Simulation summary

Formula  System  Method  Remark  BE(Hf 4f7/2) relative to E_vac of the surface prior to adsorption (single-line experimental calibration) [eV]
bare monoclinic HfO2(-111)  surface Hf atom (bonded to 6 O, and to N of the adsorbate; 1.1 Å below the adsorbate-free surface's top heavy atom) beside intact adsorbed aniline, coverage 0.76 per nm²  PBEsol ΔSCF on r²SCAN+rVV10 geometries  its lab check passed, but had no case like this; its calibration, in a metal, may not carry over; less sure for a transition metal in a compound  21.38